Calculated properties

PBEsol run on rhombohedral BiFeO3 [R3c], -1.2% biaxial strain in the (0001) plane (remark: doubtful) finished: m_e* = 5.57 mₑ
TPSS run on GeSi6 [R3m], +2% biaxial strain in the (0001) plane, other dimensions held finished: m_e* = 0.28 mₑ
PBEsol run on 15R-zinc sulfide [#160], [11-20], [1-100] shear strain component = +2.25% finished: m_e* = 0.17 mₑ; vs experimental value: unstrained ZnS (hexagonal (C6v)): electron mass = 0.28 m_e (single crystal)
rev-vdW-DF2 run on YGe2SbTe5 [#156], at 1 gigapascals (remark: doubtful) finished: m_e* = 0.25 mₑ
PBEsol run on Cd4HgS5 [P3m1], +0.8% uniaxial strain along [0001] finished: m_e* = 0.08 mₑ
PBE run on ordered Ge0.4Si0.6O2 [#5] finished: m_e* = 0.68 mₑ
PBEsol run on Pb2TiSnO6 [#25], ε_biax = +1.5% in the (001) plane finished: m_e* = 0.55 mₑ
LDA run on GeSiO4 [C2], -3.6% biaxial strain in the (001) plane finished: m_e* = 0.57 mₑ
PBE+U run on TiVO4 [P21/m], -1.5% biaxial strain in the (100) plane finished: m_e* = 1.36 mₑ
PBEsol run on HfSSe, freestanding sheet finished: m_e* = 0.35 mₑ
r2SCAN+D3(BJ) run on LiBGeO4 [#82], ε_biax = -1.2% in the (001) plane finished: m_e* = 0.58 mₑ
vdW-DF-C09 run on Pb3AsPO8 [R3m], at 4 GPa finished: m_e* = 0.56 mₑ
LDA run on gallium phosphide [#166], at 4 gigapascals finished: m_e* = 0.27 mₑ; vs experimental value: GaP (zincblende, F-43m) at ambient pressure: electron mass = 0.35 m_e (X minimum)
PBE run on gallium phosphate [#82] finished: m_e* = 0.57 mₑ
PBE run on Ba2TiSnO6 [#25], ε_biax = +2.4% in the (100) plane finished: m_e* = 0.34 mₑ
LDA run on ordered SrZr0.5Hf0.5O3 [#38] finished: m_e* = 0.65 mₑ
PBE run on ordered Ga0.8Al0.2As [#8], +2% [010] uniaxial strain finished: m_e* = 0.02 mₑ
PBEsol run on Zn3In2Si3N8 [#6], -1.5% uniaxial deformation along [100], cell otherwise fixed finished: m_e* = 0.23 mₑ
WC run on cubic lead titanate (remark: doubtful) finished: m_e* = 0.68 mₑ
r2SCAN run on cubic CsPbBr3 [Pm-3m], +3% uniaxial strain along [110] (remark: doubtful: the result may have an error that comes from the set-up or the analysis) finished: m_e* = 0.24 mₑ
PBE run on RbH8ScN4 [#85], at the lattice parameters of RbH8AlN4 finished: m_e* = 0.52 mₑ
PBEsol run on In2AlAs3 [#9], ε_biax = -2% in the (010) plane finished: m_e* = 0.03 mₑ
PBEsol run on GeSiN2O [#8], ε_biax = -1% in the (001) plane finished: m_e* = 0.45 mₑ
PBE run on vanadium oxytrifluoride [#30], ε_biax = -0.75% in the (100) plane (remark: doubtful) finished: m_e* = 5.36 mₑ